First-principles data

| compound | system | method | remark | emission linewidth at 0 K for hole capture by the -1 charge state [eV] |
|---|---|---|---|---|
| baddeleyite-type HfO2 | Mn replacing Hf, total magnetic moment 3 μB for q = 0 and 4 μB for q = -1 | HISS | the host also self-traps holes; such values missed their lab check | 0.54 |